At the r2SCAN molecular dynamics level, the recoil ejection of GeH2 from the surface of Si0.5Ge0.5(100)-(2×1), with one H on each dimer atom, then modified (added HF: 0.8 per nm²) (kick along the outward normal to the group GeH2 as a whole, which has 1 Ge-Si and 1 Ge-Ge bonds to the surface and whose Ge lies 1.38 Å below the highest atom, 1.22 nm² cell at 0 K, one trajectory after a recoil of 5.391 eV) shows a rise of the GeH2 (at 494.8 fs) of 3.5 Å.